DFT results

## NH$_2$/OH/NH-terminated amorphous Si$_2$N$_2$O (1.7, 3.4 and 3.4 groups/nm², respectively), reaction O-H* + Si3H8 → O-SiH(SiH3)2* + H2, surface cell area 1.18 nm², p = 10 Pa
transition-state theory on r2SCAN+rVV10 results
remark: this method missed its lab check on sticking probabilities; its edge-sharing tetrahedra may be unusually reactive; one patch of a glass that a learned potential made; the slab has a lower form
k$_B$ T² d ln k/dT for the reaction from the adsorbed state at 250 °C: 1.33 eV
log10 of the prefactor of the reaction from the adsorbed state in s⁻¹ at 250 °C: 12.5
lg(k/s⁻¹) for the reaction starting from the adsorbed state, 250 °C: -0.4
common logarithm of the rate coefficient for the reverse process (per second) at 250 °C: -5.9
log10 of the reactive sticking coefficient at 250 °C: -13.2

## hydroxylated α-cristobalite SiO$_2$(101) with 4.9 single silanols per nm², reaction O-InMe2* + O3 → O-InMe(CH2-OOOH)* (oxidant's insertion; following O-H* + InMe3 → O-InMe2* + CH4; the grafted In is bonded to one O and one OH of the surface), slab model with a 1.63 nm² lateral cell
RPBE//r2SCAN+rVV10 results
remark: not checked against measurements; one determinant describes ozone poorly
transition state energy with respect to the isolated reactants: 0.87 eV
reverse activation barrier E$_a$(rev): 2.14 eV

## wurtzite AlN with 8.33% Ca and 4.17% V on the cation sublattice, 0 GPa, Al$_{42}$Ca$_4$V$_2$N$_{48}$ quasirandom supercell, single configuration
DFT-r2SCAN results
remark: the same calculation in r2SCAN+rVV10 missed its lab check
kt²: 7.5 %

## amorphous Ga$_2$O$_3$, Ga atom (neighbours O at 1.82, 1.83 and 1.83 Å; nearest metal Ga at 2.61 Å; 4.83 Å from the defect) with the most spin in its sphere at an O vacancy holding one H (charge 0; as H on metal; the missing O was bonded to 3 Ga; nearest metals Ga at 1.7 Å, Ga at 1.8 Å, Ga at 2.4 Å, Ga at 3.0 Å and Ga at 3.2 Å)
DFT-r2SCAN results
remark: not checked against measurements; a learned potential made the glass; this method's Ga and In couplings were 30 to 70% too small in two measured radicals; the isotropic part lacks core polarization; this form is never the stable one in HSE06
isotropic hyperfine parameter for ⁶⁹Ga: 1107 MHz
⁶⁹Ga hyperfine tensor principal component with the smallest absolute value: 1044 MHz
intermediate-magnitude principal value of the ⁶⁹Ga hyperfine tensor: 1044 MHz
⁶⁹Ga hyperfine principal value (largest in magnitude): 1234 MHz

## Mo (space group Im$\bar{3}$m, cubic), solute Si on the (110) surface, unreconstructed vicinal (5 4 $\bar{1}$) surface, steps along [1$\bar{1}$1], terrace width 11.5 Å, one Si atom per 8.1 Å of step length
DFT-PBEsol results
remark: not checked against measurements
step binding energy (most stable step site vs. most stable terrace site, positive if the step is favored): 0.24 eV
change in step formation energy per unit length when Si moves from a terrace site to a step site: -30 meV/Å
log10 enrichment factor of the preferred step site over the preferred terrace site from dilute-limit Boltzmann statistics at 25 °C: 4.1
log10 enrichment factor of the preferred step site over the preferred terrace site from dilute-limit Boltzmann statistics at 200 °C: 2.6
log10 enrichment factor of the preferred step site over the preferred terrace site from dilute-limit Boltzmann statistics at 400 °C: 1.8

## aqueous cleavage of the Si-O bond of Si(OSi(OH)3)2F-OSi(OH)3 (a cluster model of SiO2) by HF with H3O⁺, explicit solvation by 3 extra waters, 1 molar etchant in preassociated form, associative channel
r2SCAN-D4/SMD//B3LYP-D4 results
remark: this method missed its lab check; the change with temperature is unreliable
common logarithm of the transition-state theory (TST) rate per bond per second with 1 molar pre-associated etchant at 80 °C: 1.6

## CO on bare La$_2$O$_3$(0001) in its hexagonal polymorph, intact molecule, surface coverage 0.83 nm^-2
rev-vdW-DF2//r2SCAN+rVV10 results
energy of adsorption, negative when adsorption is favorable: -0.27 eV

## WC (space group P$\bar{6}$m2, hexagonal), vacancy-assisted Cu migration, C-site substitutional–vacancy pair, vacancy also on the C site
DFT-r2SCAN results
remark: not checked against measurements
solute–vacancy binding energy (positive = attractive): 0.30 eV

## bixbyite In$_2$O$_3$ (space group Ia$\bar{3}$, cubic), point defect $\mathrm{Zn_{In}}$, charge +1, spin 1, on the In site with 6 O at a mean 2.19 Å, about C2 symmetry, nucleus: In with 6 O at 2.15 to 2.26 Å, 2.26 Å from the atom with the most spin, mean of 2 alike
r2SCAN on HSE06 geometries results
remark: a lower, rearranged state exists
¹¹⁵In nuclear quadrupole coupling constant: 155 MHz
Voronoi spin population of the atom: -0.005 electrons

## tetragonal (P42/nmc) HfO$_2$ co-doped with La on 6.25% and Gd on 6.25% of the cation sites, with compensating vacancies on 3.12% of the O sites, 0 GPa, Hf$_{28}$La$_2$Gd$_2$O$_{62}$ quasirandom supercell, single configuration
r2SCAN+rVV10 results
remark: this method missed its lab check; the tetragonal cell is distorted, and is tetragonal only on average
ε$_r$^S (static, mean): 33.5
ε$_{min}$^S (static, smallest principal value): 23.3
middle eigenvalue of the static dielectric tensor at fixed strain: 36.8
largest principal static ε$_r$ at constant strain: 40.2

## chlorine substituting for oxygen in amorphous InGaZnO$_4$, charge +1, as a chloride ion, with Cl bonded to Ga at 2.25 Å, Zn at 2.64 Å, Zn at 2.68 Å, In at 2.71 Å
DFT-r2SCAN results
remark: a learned potential made the glass
highest harmonic wavenumber of the defect with the host atoms frozen: 302 cm^-1
Bader charge q$_{Bader}$ of that Cl: -0.65 e

## ZrP (space group Fm-3m), r2SCAN structure
r2SCAN with spin–orbit coupling results
ρ₀λ figure of merit in the constant-mean-free-path approximation: 9.50 ×10⁻¹⁶ Ω m²

## the (121) twin boundary in MnP-type NiSi
DFT-PBEsol results
remark: not checked against measurements
work of separation, W$_{sep}$: 3.36 J/m^2

## Zr2Cd (space group I4/mmm), r2SCAN structure
DFT-PBEsol results
G/A (ballistic) across (001): 0.464 ×10¹⁵ S/m²
G/A (ballistic) across (100): 0.602 ×10¹⁵ S/m²
G/A (ballistic) across (110): 0.604 ×10¹⁵ S/m²
G/A (ballistic) across (101): 0.601 ×10¹⁵ S/m²
G/A (ballistic) across (111): 0.606 ×10¹⁵ S/m²

## Sc-doped wurtzite AlN with Sc on 16.7% of cation sites, (0001) thin film, -3% epitaxial strain, one Al$_{40}$Sc$_8$N$_{48}$ SQS supercell, lowest unconstrained path found for ferroelectric switching of 48 f.u.
HSE06 on r2SCAN+rVV10 geometries results
calculated band gap E$_g$ (at the transition state): 4.8 eV

## deposition reaction Ti(CH$_3$)Cl$_3$ + 6 SiHCl$_3$ → TiSi$_2$ + SiCl$_3$CH$_3$ + 3 SiCl$_4$ + 6 HCl (solid TiSi$_2$, all other species gaseous)
ωB97M(2) with measured sublimation enthalpies and rev-vdW-DF2's formation energy of the solid results
remark: the same calculation in ωB97M-V missed its lab check
heat of reaction at 298 K (ΔH): 2.82 eV

## gaseous Cu(OtBu)
PBE0-D3(BJ) results
d_Cu-O (central atom-ligand bond): 1.772 Å
q(Cu) of the central atom, IAO: 0.59 e
Bader partial charge on the Cu centre: 0.56 e

## Sn atom inserted into amorphous WN, geometry-optimized from the largest cavities, site average
DFT-r2SCAN results
remark: this method missed its lab check; a learned potential made the glass; other atoms move most in some hops; the glass settled further at some sites; single hops understate the barrier to diffusion
migration barrier of the lowest-energy single hop, relative to its starting site: 1.60 eV
solution energy at the easiest hop's saddle against bulk Sn: 3.52 eV

## an O vacancy with added H and F near the interface of amorphous Al2O3 on amorphous InGaZn4O7, 0.2 Å into the amorphous Al2O3 from interface 1
DFT-HSE06 results
remark: one site in one model; a nearby site is lower; a lower state of another sort isn't counted; a lower structure may be missing; not checked against measurements
passivation energy E$_{pass}$ with H$_2$ and F$_2$ molecules as atom reservoirs, negative for exothermic, at mid-gap E$_F$ of amorphous InGaZn$_4$O$_7$: -4.66 eV
passivation reaction energy (negative if exothermic) from HF (Fermi level at mid-gap of amorphous InGaZn4O7): -1.76 eV

## electron-impact polar dissociation of TaCl gas to Cl⁻ + Ta⁺
B2GP-PLYP-D3(BJ)//ωB97X-D3(BJ) results
remark: not checked against measurements; includes a large, rough spin-orbit shift; a ground state's spin is unsure; spin-contaminated; an atom's spin-orbit lowering may be too small
reaction threshold energy from thermochemistry at 0 K: 8.37 eV

## h-BN (space group P6$_3$/mmc, hexagonal), ($\mathrm{H_{i}}$–$\mathrm{H_{i}}$) defect complex, at the measured lattice, charge +1, spin 1/2, about Cs symmetry, nucleus: N with 3 B at 1.46 Å, 1.86 Å from the atom with the most spin
DFT-HSE06 results
remark: this charge is never the stable one
¹⁴N isotropic hyperfine coupling constant: 17.9 MHz
¹⁴N anisotropic hyperfine constant b (A∥ = a + 2b): 8.25 MHz
¹⁴N NQCC: 0.79 MHz
EFG asymmetry parameter η: 0.04
Voronoi spin population of the atom: 0.148 electrons
site-projected net spin of s character (PAW sphere): 0.008 electrons

## 4H-SiC(0001), with one H on each top Si atom, reaction Si-H* + MoO2Cl2 → Si-(MoO2Cl2·H)*, 0.98 nm² cell, gas at 10 Pa
transition-state theory on rev-vdW-DF2//r2SCAN+rVV10 results
remark: this method missed its lab check on sticking probabilities; on the hexagonally stacked one of this polytype's two terraces; the product can fall back, so it assumes a further step that takes 1 s
log10 of the site-normalised net rate (s⁻¹) at 150 °C, parallel reactions not considered: -11.5
log10 of the site-normalised net rate (s⁻¹) at 250 °C, parallel reactions not considered: -9.5
log10 of the site-normalised net rate (s⁻¹) at 350 °C, parallel reactions not considered: -9.1
log10 of the site-normalised net rate (s⁻¹) at 450 °C, parallel reactions not considered: -9.6

## O⁻ production by DEA to gas-phase SnO(OH)$_2$ with Sn(OH)$_2$ as the neutral fragment
ωB97M-V//ωB97X-D3(BJ) results
remark: not checked against measurements
reaction threshold energy from thermochemistry at 0 K: 0.83 eV

## perovskite-phase SrHfO$_3$ with 1 gallium and 1 tantalum co-substituted for hafnium in every 8 formula units, lowest arrangement found, stress-free, space group P-1, pseudocubic axes a ≤ b ≤ c, single domain at 0 K and fixed strain
DFT-PBEsol results
remark: not checked against measurements
c-axis relative permittivity between −1 and +1 MV/cm: 35.5
ΔP$_c$ at 1 MV/cm: 3.05 μC/cm²
stored energy density U under an electric field of 1 MV/cm along c: 1.53 J/cm³